DFT results

crystal & space group & system & theory & remark & result \\
\hline
In$_{2}$Si$_{2}$O$_{7}$ & C2/m & substitutional As on the O site (site 3 of 3), on 1 of 28 sublattice sites & DFT (LDA) & - & total spin moment per cell 1 Bohr magnetons; largest local spin magnetic moment μ$_{spin}$ 0.326 Bohr magnetons \\
PbFAt & - & substitutional Ag on the Pb site in a sheet, on 1 of 8 sublattice sites & DFT-r2SCAN & doubtful & total spin moment per cell 0.111 Bohr magnetons; largest local spin magnetic moment μ$_{spin}$ 0.021 Bohr magnetons \\
fergusonite LaNbO$_{4}$ & C2/c & substitutional Ir on the Nb site, on 1 of 4 sublattice sites & vdW-DF-cx & - & total spin moment per cell 1.997 Bohr magnetons; largest local spin magnetic moment μ$_{spin}$ 1.024 Bohr magnetons \\
thallium tin chloride (TlSnCl$_{3}$) & R3c & substitutional In on the Sn site, on 1 of 6 sublattice sites & DFT-HSE06 & doubtful & total spin moment per cell 0.500 Bohr magnetons; largest local spin magnetic moment μ$_{spin}$ 0.222 Bohr magnetons \\
β-Y$_{2}$Si$_{2}$O$_{7}$ & - & substitutional Ag on the Y site, on 1 of 6 sublattice sites & DFT-PBEsol & - & total spin moment per cell 2 Bohr magnetons; largest local spin magnetic moment μ$_{spin}$ 0.755 Bohr magnetons \\
sodium niobium oxide (NaNb$_{3}$O$_{8}$) & Ibam & substitutional W on the Nb site (8-fold site), on 1 of 6 sublattice sites & MGGAC & - & total spin moment per cell 1.001 Bohr magnetons; largest local spin magnetic moment μ$_{spin}$ 0.676 Bohr magnetons \\
Cs$_{2}$SnCl$_{2}$At$_{2}$ & I4/mmm & substitutional Ga on the Sn site, on 1 of 5 sublattice sites & DFT-PBEsol & doubtful & total spin moment per cell 0.500 Bohr magnetons; largest local spin magnetic moment μ$_{spin}$ 0.129 Bohr magnetons \\
lithium tantalum oxide (Li$_{3}$TaO$_{4}$) & I-43m & substitutional Zn on the Li site, on 1 of 12 sublattice sites & TASK & - & total spin moment per cell 1 Bohr magnetons; largest local spin magnetic moment μ$_{spin}$ 0.462 Bohr magnetons \\
iron copper cadmium oxide (Fe$_{4}$Cu$_{3}$CdO$_{12}$) & Im-3 & neutral Cu-on-Fe antisite defect, periodic cell with 40 atoms & DFT-HSE06 & doubtful & total spin moment per cell 23.05 Bohr magnetons; largest local spin magnetic moment μ$_{spin}$ 4.056 Bohr magnetons \\
alpha-PbO2-type MgF$_{2}$ & - & substitutional Ag on the Mg site, on 1 of 8 sublattice sites & WC & - & total spin moment per cell 1 Bohr magnetons; largest local spin magnetic moment μ$_{spin}$ 0.581 Bohr magnetons \\
CaBi2RuO6 & R3 & neutral F interstitial, 30-atom cell & HISS & - & total spin moment per cell 7 Bohr magnetons; largest local spin magnetic moment μ$_{spin}$ 1.847 Bohr magnetons \\
Ba2BiTaO6 & R-3 & Pt substituting for Bi, 1 in 4 & DFT-PBEsol & doubtful & total spin moment per cell 0.407 Bohr magnetons; largest local spin magnetic moment μ$_{spin}$ 0.256 Bohr magnetons \\
ScGa5Al2N8 & Cm & Fe substituting for Ga (site 5 of 5), 1 in 10 & mBEEF & - & total spin moment per cell 5 Bohr magnetons; largest local spin magnetic moment μ$_{spin}$ 3.935 Bohr magnetons \\
kesterite-type Cu$_{2}$ZnGeTe$_{4}$ & - & substitutional vanadium on the Cu site (site 2 of 2), on 1 of 8 sublattice sites & DFT-PBEsol & doubtful: the moment doesn't fit the electron count, so bands are partly filled on this k-mesh & total spin moment per cell 2.508 Bohr magnetons; largest local spin magnetic moment μ$_{spin}$ 1.981 Bohr magnetons \\
sodium palladium oxide (Na$_{2}$PdO$_{3}$) & C2/m & neutral Li at an interstitial site, periodic cell with 36 atoms & DFT-PBEsol & doubtful: the cell isn't fully relaxed & total spin moment per cell 1 Bohr magnetons; largest local spin magnetic moment μ$_{spin}$ 0.483 Bohr magnetons \\
L12 FePd3 & Pm-3m & Pb substituting for Fe, 1 in 8 & DFT-HSE06 & doubtful & total spin moment per cell 32.4 Bohr magnetons \\
Ni$_{2}$SiO$_{4}$ spinel & - & substitutional Au on the Ni site, on 1 of 16 sublattice sites & mBEEF & - & total spin moment per cell 31 Bohr magnetons; largest local spin magnetic moment μ$_{spin}$ 1.673 Bohr magnetons \\
filled skutterudite PrFe$_{4}$As$_{12}$ & - & neutral vacant As site, periodic cell with 34 atoms & vdW-DF2 & doubtful & total spin moment per cell 4.359 Bohr magnetons; largest local spin magnetic moment μ$_{spin}$ 2.033 Bohr magnetons \\
cubic CaSiO$_{3}$ perovskite & - & substitutional Bi on the Si site, on 1 of 8 sublattice sites & optPBE-vdW & - & total spin moment per cell 0.924 Bohr magnetons; largest local spin magnetic moment μ$_{spin}$ 0.286 Bohr magnetons \\
Cs2LuAgCl6 & Fm-3m & neutral Lu vacancy, 40-atom cell & PBEsol+D3 & doubtful: the moment doesn't fit the electron count, so bands are partly filled on this k-mesh & total spin moment per cell 0.738 Bohr magnetons; largest local spin magnetic moment μ$_{spin}$ 0.085 Bohr magnetons \\
Föppl-structure LiO & - & substitutional W on the Li site (site 2 of 2), on 1 of 16 sublattice sites & DFT (LDA) & doubtful: the moment doesn't fit the electron count, so bands are partly filled on this k-mesh & total spin moment per cell 0.795 Bohr magnetons; largest local spin magnetic moment μ$_{spin}$ 0.148 Bohr magnetons \\
zirconium sulfide (ZrS$_{3}$) & P2$_{1}$/m & substitutional Co on the S site (site 1 of 3), on 1 of 24 sublattice sites & rVV10 & - & total spin moment per cell 1 Bohr magnetons; largest local spin magnetic moment μ$_{spin}$ 1.048 Bohr magnetons \\
Ge11Si & P1 & neutral Ge vacancy (site 2 of 6), 36-atom cell & DFT-PBEsol & doubtful & total spin moment per cell 0.231 Bohr magnetons; largest local spin magnetic moment μ$_{spin}$ 0.018 Bohr magnetons \\
AgIn3As2Te2 & P-4m2 & Sn substituting for In (next to 2 As and 2 Te), 1 in 12 & SCAN+rVV10 & doubtful & total spin moment per cell 0.250 Bohr magnetons; largest local spin magnetic moment μ$_{spin}$ 0.037 Bohr magnetons \\
intermetallic La$_{5}$Ru$_{3}$Ga$_{2}$ & I2$_{1}$3 & substitutional Zn on the Ga site, on 1 of 8 sublattice sites & r2SCAN+D3(BJ)-ATM & doubtful & total spin moment per cell 1.023 Bohr magnetons \\
potassium barium vanadium fluoride (KBaVF$_{6}$) & P3m1 & neutral Cu at an interstitial site, periodic cell with 27 atoms & DFT-PBEsol & - & total spin moment per cell 7 Bohr magnetons; largest local spin magnetic moment μ$_{spin}$ 1.888 Bohr magnetons \\
gadolinium aluminum oxide (Gd$_{3}$AlO$_{6}$) & Cmc2$_{1}$ & neutral vacant Gd site (site 2 of 2), periodic cell with 40 atoms & DFT-PBEsol & - & total spin moment per cell 74 Bohr magnetons; largest local spin magnetic moment μ$_{spin}$ 6.825 Bohr magnetons \\
Rb2Co2NiS4 & Fmmm & neutral Ni vacancy, 36-atom cell & DFT (LDA) & - & total spin moment per cell 10 Bohr magnetons; largest local spin magnetic moment μ$_{spin}$ 1.073 Bohr magnetons \\
strontium indium chromium oxide (Sr$_{3}$InCrO$_{6}$) & R-3c & substitutional Tl on the In site, on 1 of 4 sublattice sites & r2SCAN+rVV10 & not the ground state & total spin moment per cell 12 Bohr magnetons; largest local spin magnetic moment μ$_{spin}$ 2.534 Bohr magnetons \\
L10 NiFe & - & substitutional Pb on the Ni site, on 1 of 16 sublattice sites & DFT-PBEsol & doubtful & total spin moment per cell 49.62 Bohr magnetons \\
strontium tantalum nitride (Sr$_{2}$TaN$_{3}$) & C2/c & substitutional Se on the N site (site 1 of 4), on 1 of 12 sublattice sites & vdW-DF-cx & - & total spin moment per cell 0.940 Bohr magnetons; largest local spin magnetic moment μ$_{spin}$ 0.235 Bohr magnetons \\
cesium magnesium manganese chloride (Cs$_{2}$MgMnCl$_{6}$) & I4/mmm & substitutional Te on the Cl site, on 1 of 18 sublattice sites & DFT-PBEsol & - & total spin moment per cell 14 Bohr magnetons; largest local spin magnetic moment μ$_{spin}$ 4.406 Bohr magnetons \\